Crystal, System, Method, Remark, Result
CH₂CCHC* decomposition to CH₂C* + CHC* on an Si-terminated PtSi(011) slab with axes labelled so that b < a < c, -, rev-vdW-DF2, this method missed its lab check, Ea from the adsorbed reactant 1.81 eV
CHC* → CH* + C* on the Si-terminated (011) surface of MnP-type RhSi (b < a < c), -, RPBE//rev-vdW-DF2, -, Ea from the adsorbed reactant 2.67 eV
the reaction Rh(cod)(Cp)* → Rh(cyclo[CH2CH2CHCHCH2CHCHCH])(Cp)* + H* on Rh(111) precovered with 5.1 O per nm², "1.57 nm² cell, cod: 1,5-cyclooctadiene", RPBE//rev-vdW-DF2, "the reactant is unbound in this method, so this means little", Ea from the adsorbed reactant 0.42 eV
dissociation of adsorbed cyclo[CH₂CH₂CH₂CH₂CHCH] into cyclo[CH₂CH₂CH₂CHCHCH]* and H* on Ru(101̄5), -, rev-vdW-DF2, this method missed its lab check, Ea from the adsorbed reactant 0.03 eV; TS energy vs. gas-phase reactant -1.87 eV
CH₃CH₂CH₂CH₂* → CH₃CH₂CH₂CH* + H* on Ni(111), -, rev-vdW-DF2, this method missed its lab check, Ea from the adsorbed reactant 0.44 eV
the reaction CH3CH(C)OH* → CH3CHC* + OH* on Co(0001), -, RPBE//rev-vdW-DF2, -, Ea from the adsorbed reactant 0.83 eV
the reaction SiI3* → SiI2* + I* on Ru/Si-terminated CsCl-type RuSi(110), -, r2SCAN+rVV10//rev-vdW-DF2, the same calculation in rev-vdW-DF2 missed its lab check, Ea from the adsorbed reactant 0.33 eV
WO(OH)* fragmentation step giving WO* + OH* on an W(110) slab, -, r2SCAN+rVV10//rev-vdW-DF2, the same calculation in rev-vdW-DF2 missed its lab check, Ea from the adsorbed reactant 1.20 eV
NCCHO* → CHCN* + O* on Cu(111), -, RPBE//rev-vdW-DF2, "the reactant is unbound in this method, so this means little", Ea from the adsorbed reactant 1.45 eV
the reaction CNH2* → CNH* + H* on Ni/Si-terminated NiSi(111), -, RPBE//rev-vdW-DF2, -, Ea from the adsorbed reactant 0.84 eV
BF₃* → BF₂* + F* on Ir(111), -, r2SCAN+rVV10//rev-vdW-DF2, the same calculation in rev-vdW-DF2 missed its lab check; the top lies below the separated reactants or products, Ea from the adsorbed reactant 0.70 eV; TS energy vs. gas-phase reactant 0.38 eV
"loss of one I atom from adsorbed SiF₂I₂ to the surface, forming SiF₂I* and I*, on Si-terminated MoSi₂(112) in the tetragonal phase", -, RPBE//rev-vdW-DF2, "the reactant is unbound in this method, so this means little", Ea from the adsorbed reactant 0.36 eV
reaction AlH(Cp)* → AlH* + (Cp)* on Al-terminated θ-CuAl2(001), -, rev-vdW-DF2, this method missed its lab check, Ea from the adsorbed reactant 0.28 eV
splitting of chemisorbed CH₂C(CH₂)NH into adsorbed CH₂C(CH₂)N and a hydrogen adatom on Si-terminated CoSi₂(111), -, optB88-vdW//rev-vdW-DF2, the same calculation in rev-vdW-DF2 missed its lab check, Ea from the adsorbed reactant 1.00 eV
reaction Mo(N(CH3)2)2(NH)* → Mo(N(CH3)2)(NH)* + N(CH3)2* on Mo/N-terminated β-Mo2N(001), -, rev-vdW-DF2, "this method missed its lab check; only an estimate, as no saddle converged", Ea from the adsorbed reactant 0.51 eV
MoO(C₂H₅)Cl₂* → MoO(C₂H₄)Cl₂* + H* on Mo(110), -, r2SCAN+rVV10//rev-vdW-DF2, the same calculation in rev-vdW-DF2 missed its lab check, Ea from the adsorbed reactant 0.51 eV
the reaction BN* → B* + N* on Si-terminated IrSi(011) (axes b < a < c), -, rev-vdW-DF2, this method missed its lab check, Ea from the adsorbed reactant 2.75 eV
formation of TiF₃* and an adsorbed nitrogen atom from TiNF₃* on nitrogen/titanium-terminated TiN(100), -, RPBE//rev-vdW-DF2, the saddle has no imaginary mode on a rigid slab; the top lies below the separated reactants or products, Ea from the adsorbed reactant 2.49 eV
reaction AlBrI(a) → AlI(a) + Br(a) on Al-terminated γ-TiAl(110), -, optB88-vdW//rev-vdW-DF2, the same calculation in rev-vdW-DF2 missed its lab check, Ea from the adsorbed reactant 0.28 eV
reaction Ti(CH3)(Cp)* → Ti(CH3)* + (Cp)* on Si-terminated C49-TiSi2(021) (axes a < c < b), -, optB88-vdW//rev-vdW-DF2, the same calculation in rev-vdW-DF2 missed its lab check; a much lower path may exist; DFT didn't follow the whole path, Ea from the adsorbed reactant 1.61 eV
the reaction SiH3N(C(CH3)(NCH(CH3)2))(CH(CH3)2)* → SiH2N(C(CH3)(NCH(CH3)2))(CH(CH3)2)* + H* on Si-terminated NiSi2(111), -, optB88-vdW//rev-vdW-DF2, the same calculation in rev-vdW-DF2 missed its lab check, Ea from the adsorbed reactant 0.84 eV; TS energy vs. gas-phase reactant -0.01 eV
hydrogen transfer from adsorbed CH₂CH to the N-terminated ε-TaN(101̄1) surface to form adsorbed CH₂C, -, RPBE//rev-vdW-DF2, -, Ea from the adsorbed reactant 0.83 eV
CH₃CCH₂N(CH₃)CH₃* → CH₃CCHN(CH₃)CH₃* + H* on Al/Ni-terminated NiAl(110), -, rev-vdW-DF2, this method missed its lab check, Ea from the adsorbed reactant 0.56 eV
surface reaction Si₂Cl₆(a) → SiCl₂SiCl₃(a) + Cl(a) on the Si termination of TiSi(210) (unit cell axes b < c < a), -, rev-vdW-DF2, this method missed its lab check; DFT didn't follow the whole path; the saddle is mainly another motion than the bond's breaking, Ea from the adsorbed reactant 0.07 eV; TS energy vs. gas-phase reactant -0.92 eV
NH₂* → NH* + H* on Pt(111), -, optB88-vdW//rev-vdW-DF2, the same calculation in rev-vdW-DF2 missed its lab check, Ea from the adsorbed reactant 1.23 eV
AlHF₂* → AlHF* + F* on Al/Ir-terminated IrAl(110), -, optB88-vdW//rev-vdW-DF2, the same calculation in rev-vdW-DF2 missed its lab check; a bond is so stretched that an adsorbate may be little more than its pieces; the saddle has no imaginary mode on a rigid slab, Ea from the adsorbed reactant 1.16 eV
the reaction AlH(CH3)2* → Al(CH3)2* + H* on Al/Co-terminated CoAl(110), -, rev-vdW-DF2, this method missed its lab check; it probably has a faster way to split, Ea from the adsorbed reactant 0.03 eV; TS energy vs. gas-phase reactant -2.53 eV
splitting of chemisorbed CH₃CHC into adsorbed CH₂CHC and a hydrogen adatom on Al-terminated Al₃Ti(110), -, optB88-vdW//rev-vdW-DF2, the same calculation in rev-vdW-DF2 missed its lab check, Ea from the adsorbed reactant 1.31 eV
splitting of chemisorbed AlCl₃F into adsorbed AlCl₂F and a chlorine adatom on Al-terminated RuAl(100), -, optB88-vdW//rev-vdW-DF2, the same calculation in rev-vdW-DF2 missed its lab check, Ea from the adsorbed reactant 0.18 eV
the reaction Hf(NH)Br* → HfNBr* + H* on Hf/N-terminated HfN(100), -, rev-vdW-DF2, "this method missed its lab check; the program warned about an electronic state; the barrier may be too low, as DFT didn't follow the whole path", Ea from the adsorbed reactant 1.11 eV
dissociation of star-shaped C4* into CCC* and C* on Al-terminated Al₃Ta(110), star-C4: three bare carbon atoms around a fourth, optB88-vdW//rev-vdW-DF2, the same calculation in rev-vdW-DF2 missed its lab check, Ea from the adsorbed reactant 1.06 eV
reaction SiHCl2* → SiHCl* + Cl* on Si-terminated ZrSi2(021) (axes c < a < b), -, r2SCAN+rVV10//rev-vdW-DF2, the same calculation in rev-vdW-DF2 missed its lab check, Ea from the adsorbed reactant 0.43 eV